DFT results

| Formula | Space group | Case | Method | Remark | Result | measured |
|---|---|---|---|---|---|---|
| EuLaO$_{8}$P$_{2}$ | I$\bar{4}$m2, tetragonal | under biaxial strain of -1% in the (110) plane | DFT-PBEsol | - | magnetic moment 0.50 μB per atom | - |
| B$_{2}$FeMo | I4$_{1}$md, tetragonal | - | SevenNet-0 (machine-learned potential) | - | volume 9.4 Å³ per atom | - |
| GePdPtSi | P2$_{1}$/m, monoclinic | under biaxial strain of +1% in the (100) plane | CHGNet 0.3.0 (machine-learned potential) | - | volume 16.3 Å³ per atom | - |
| PdIrSi | P-62m | - | PET-OMat-S (machine-learned potential) | - | formation energy -0.56 eV per atom | - |
| Sc2ZnSn | P4/mmm | on the lattice of Sc2ZnPb | DFT-PBEsol | without LO-TO splitting | highest zone-center phonon 213 cm⁻¹ | - |
| Zr3HfO8 | P-4m2 | +1% biaxial strain in the (001) plane | HSE06@PBE | - | computed band gap 5.97 eV | - |
| NiVZn | Imm2, orthorhombic | lattice fixed to that of VNiAg | DFT-PBE | - | density of states at the Fermi level 1.163 states/eV per atom; mean Fermi velocity 2.350 10⁵ m/s; spin polarisation near the Fermi level 19.79 %; largest spin moment on one atom 0.625 μB | - |
| CsLiO | P6$_{3}$/mmc, hexagonal | - | optB88-vdW | without LO-TO splitting | highest zone-center phonon 514 cm⁻¹ | - |
| CdF$_{8}$Sr$_{3}$ | Pm$\bar{3}$m, cubic | - | PW91 | - | computed band gap 4.74 eV | - |
| GeO$_{8}$SiSnTi | Imm2, orthorhombic | - | DFT-PBE | - | electron effective mass 1.35 electron masses | - |
| WMoSe4 | - | sheet, +0.75% uniaxial strain along a shortest lattice vector | revPBE | doubtful | electron effective mass 0.47 electron masses | - |
| Ge$_{2}$IrPt | Pmc2$_{1}$, orthorhombic | - | DFT-PBEsol | - | density of states within about 0.2 eV of the Fermi level 0.167 states/eV per atom | - |
| MoNb$_{3}$S$_{8}$ | Pmm2, orthorhombic | uniaxial strain ε = +2% along [001] | vdW-DF-C09 | - | energy relative to the unstrained cell 3.874 meV/atom; uniaxial stress, positive in tension 3.442 GPa | - |
| ordered Ga$_{0.25}$Al$_{0.75}$As | Amm2, orthorhombic | - | DFT (LDA) | - | computed band gap 0.97 eV | Ga0.25Al0.75As (alloy, F-43m): band gap = 2.0 eV (300 K, indirect, Schottky barrier photoresponse) |
| cubic perovskite HfO$_{3}$Sn | - | - | MACE-MPA-0 (machine-learned potential) | - | lowest optical phonon at the zone centre (negative if imaginary) -159.4 cm⁻¹ | - |
| CoMnNi | P3m1 | on the lattice of CoPtNi | DFT-PBE | - | density of states within about 0.2 eV of the Fermi level 1.421 states/eV per atom; mean Fermi velocity 1.885 10⁵ m/s; spin polarisation near the Fermi level -57.73 %; largest spin moment on one atom 2.968 μB | - |
| Ba$_{2}$Mn$_{2}$OSb$_{2}$ | P6$_{3}$/mmc, hexagonal | under uniaxial strain of -1.5% in the [0001] direction, other dimensions fixed | DFT-PBE | - | mean distance to the nearest neighbour 2.563 Å; shortest distance from O to its first shell of neighbours 2.001 Å; longest distance from O to its first shell of neighbours 2.001 Å | - |
| Al$_{2}$BiLa$_{3}$O$_{9}$ | P4/mmm, tetragonal | - | DFT (LDA) | doubtful | density of states within about 0.4 eV of the Fermi level 0.292 states/eV per atom | - |
| B$_{4}$Fe$_{5}$Mn$_{5}$Si$_{2}$ | Cm, monoclinic | - | DFT-PBEsol | - | magnetic moment 1.04 μB per atom | - |
| Cl$_{2}$FeP$_{2}$Ta | P$\bar{6}$m2, hexagonal | - | PBE+D3(BJ) | - | computed band gap 0.00 eV | - |
| NaS$_{3}$SeTeY$_{3}$ | P$\bar{6}$, hexagonal | - | SevenNet-0 (machine-learned potential) | - | elastic constant C44 3.64 GPa; Poisson's ratio (Hill average) 0.422; longitudinal speed of sound in a polycrystal 3.625 km/s; transverse speed of sound in a polycrystal 1.334 km/s; elastic Debye temperature 132.4 K | - |
| N$_{2}$O$_{3}$Zr$_{3}$ | Cmcm, orthorhombic | - | DFT-PBE | - | longest distance from O to its first shell of neighbours 2.343 Å | - |
| gallium(III) antimonide | Pa$\bar{3}$, cubic | - | DFT-PBEsol | - | density of states within about 0.4 eV of the Fermi level 0.178 states/eV per atom; energy relative to the P4/mmm structure -152.6 meV/atom | - |
| SSe$_{3}$Te$_{2}$Zn$_{6}$ | P3m1, trigonal | - | DFT-PBE | - | elastic constant C13 29.52 GPa; elastic constant C33 100.8 GPa; elastic constant C44 22.05 GPa | - |